Sc3O2S2 (space group C2/m) / r2SCAN / atomic volume 16 Å3/atom